Computed values

EuI2 (space group Pnma), (100) surface, 12.1 Å film by PET-OMat-S+D3(BJ) (machine-learned potential) → γ_surf 0.19 J/m^2
BaMg2Si2 (space group I4/mmm, No. 139), (100) surface plane, 13.8 Å slab by r2SCAN+SOC → average DOS within approximately ±0.2 eV of the Fermi level 0.217 states/eV per atom
Nb2Mo2S3Se5 (space group Cm, No. 8), isolated sheet, 2L by HISS → computed E_g 0.42 eV
Fe2Co3Ir7 (space group Cmmm) by HSEsol → net magnetic moment μ 1.20 μB/atom
SrTa3O6 (space group R3m, No. 160), W-on-Ta substitution, 1/15 substitution by HSE06 (remark: doubtful: the cell isn't fully relaxed) → substitutional energy 2.26 eV
Cu4Zn2SiGeSe8 (space group Amm2, No. 38) by r2SCAN → volume 21.5 Å³ per atom
MgNiN (space group P4/mmm) by LDA (remark: doubtful: it includes the strain energy of another functional's geometry) → ΔH_f -0.60 eV atom⁻¹
Ti4BN2 (space group Cmcm, No. 63), neutral vacant Ti site (next to 3 N), 42-site supercell by HSE06 → average DOS within approximately ±0.4 eV of the Fermi level 0.349 states/eV per atom
TaNbP2 (space group Pc, No. 7), O-on-P substitution (next to 1 Nb and 5 Ta), 1/16 substitution by r2SCAN+D3(BJ)-ATM (remark: doubtful: it includes the strain energy of another functional's geometry) → substitutional energy -0.09 eV
CoRuNi2Si2 (space group Pmn21, No. 31) by r2SCAN → density ρ 8.050 g/cc, mean nearest-neighbour (NN) spacing 2.311 angstrom, a-axis length 3.683 angstrom, cell parameter along the b axis 5.374 angstrom, cell length c 6.952 angstrom, Co–neighbour distance averaged over the 13 closest atoms 2.617 angstrom
Cs2Sr2AsBi (space group P4mm, No. 99), Ge-on-Bi substitution, 1/4 substitution by MACE-MPA-0+D3(BJ) (machine-learned potential) → substitutional energy 1.37 eV
Y2Ni3B6 (space group Cmmm), (010) surface, 8.6 Å film by MS-PBEl → electron work function 3.10 eV
MgCdZnS3 (space group Cm), neutral H interstitial, 36-atom cell by PBEsol (remark: doubtful: the moment doesn't fit the electron count, so bands are partly filled on this k-mesh) → computed widest band gap in the vicinity of the Fermi level 1.653 eV, computed energy of the lowest unoccupied state relative to the highest occupied state 0.000 eV
pyrite-type magnesium peroxide, Sb-on-Mg substitution, 1/16 substitution by OFR2 (remark: doubtful: it includes the strain energy of another functional's geometry) → substitutional energy 6.60 eV
Na2Pb2S3 (space group C2/m, No. 12) by HSE06 → Na–neighbour distance averaged over the 4 closest atoms 2.768 angstrom
Fe7Pt (space group Im-3m), neutral Fe vacancy (next to 6 Fe and 2 Pt), 32-atom cell by r2SCAN → average DOS within approximately ±0.4 eV of the Fermi level 0.542 states/eV per atom, spin polarization near E_F -53.59 %, total spin moment per cell 77.6 μ_B, max. atomic spin moment m_s 3.032 μ_B
CrTi2MoN4 (space group P3m1), Fe substituting for Cr, 1 in 4 by PBEsol → substitutional energy 1.60 eV
Zr6PS9Te2, isolated sheet, closely spaced dopants by PBEsol (remark: doubtful) → ionization energy 5.74 eV
zinc selenite (ZnSeO3) (space group Pnma, No. 62), Ag-on-Zn substitution, 1/8 substitution by r2SCAN+D3(BJ) → computed widest band gap in the vicinity of the Fermi level 3.292 eV, computed energy of the lowest unoccupied state relative to the highest occupied state 0.515 eV
CaIrGaSn (space group Cmc21), (110) surface, 11.8 Å film by HSE06 (remark: doubtful) → average DOS within approximately ±0.2 eV of the Fermi level 0.336 states/eV per atom
Cu2CdSiS4 (space group Pmn21, No. 31), Se-on-Cu substitution, 1/8 substitution by SCAN+rVV10 → total spin moment per cell 1 μ_B, max. atomic spin moment m_s 0.262 μ_B
Au3Cu2Ge (space group P4/mmm, No. 123), Pb-on-Ge substitution, 1/4 substitution by PBEsol → average DOS within approximately ±0.4 eV of the Fermi level 0.316 states/eV per atom
PdAuNiSn2 (space group P3m1, No. 156) by PET-OMat-S (machine-learned potential) → volume 18.9 Å³ per atom
Sr2In3GaS8 (space group P222, No. 16) by PET-MAD-S 1.6 (machine-learned potential) → volume 25.7 Å³ per atom